Computed values

Task: estimate the r2SCAN result for CeW4O13 (space group I4/mmm, No. 139) (remark: the magnetic order is undecided).
Answer: magnetic moment 0.1 μ_B/atom